{"formula": "V4Mn2CoSi", "sg": "R-3m", "xc": "r²SCAN", "calculated density [g cm⁻³]": 6.38, "energy above the convex hull of competing phases [meV atom⁻¹]": 162, "E_coh per atom [eV atom⁻¹]": 4.52, "D(E_F) [per eV per atom]": 0.62}
{"formula": "MoOs3Al2", "sg": "P-3m1", "xc": "r²SCAN", "calculated E_gap [eV]": 0.00}
{"formula": "Ba2HgTeO6", "sg": "No. 12", "xc": "r²SCAN", "r2SCAN high-frequency relative permittivity": 4.62}
{"formula": "Sc16CdGe11", "sg": "No. 81", "xc": "r²SCAN", "remark": "the magnetic order is undecided", "total magnetic moment per atom [μB per atom]": 0.05}
{"formula": "V5S4", "sg": "I4/m", "xc": "r²SCAN", "calculated density [g cm⁻³]": 4.77, "energy above the convex hull of competing phases [meV atom⁻¹]": 96, "E_coh per atom [eV atom⁻¹]": 4.99}
{"formula": "Lu2ZnSe4", "sg": "Pnma", "case": "neutral Se vacancy", "xc": "r²SCAN+rVV10", "ΔM_tot per vacancy [Bohr magnetons]": 0.00}
{"formula": "ZnInAsTe", "sg": "No. 31", "xc": "r²SCAN+rVV10", "modulus of elasticity in shear [GPa]": 26, "Young's modulus [GPa]": 69}
{"formula": "LiNi8Ga3O16", "sg": "No. 115", "xc": "r²SCAN", "cell volume per atom [Å³/atom]": 9.7}